Computed values

According to r²SCAN, for one domain at 0 K, rhombohedral BaTiO3 (space group R3m, No. 160) has an abs(d33) of 12.8 pC/N. At the r²SCAN, for one domain at 0 K level, rhombohedral CaTiO3 (space group R3c, No. 161) shows an abs(d33) of 30.0 pC/N.